First-principles data

[DFT-r2SCAN] AgCa₂ (I4/mcm), (101) facet, 12.2 Å thick film: mean nearest-neighbor separation = 3.102 Å, film thickness t from the outermost nuclear positions = 10.59 Å, minimum atomic pair distance r_min = 3.017 Å
[DFT-HSE06] Al₃Ga₂AsSb₄ (P1), P substituting for Sb (P_Sb) (site 2 of 4), 1-in-12 replacement: computed width of the largest electronic gap close to E_F = 1.142 eV, computed HOMO-LUMO gap = 1.142 eV
[WC] SnZn₂Zr₅ (Fmmm), neutral Sn-site vacancy (V_Sn), pure-element reservoirs, 32-atom supercell (remark: doubtful: it includes the strain energy of another functional's geometry): formation energy = 4.0 eV
[r2SCAN-L] Cs2RbAsF6 (Fm-3m), (110) surface, 13.3 Å film: ionisation energy = 5.1 eV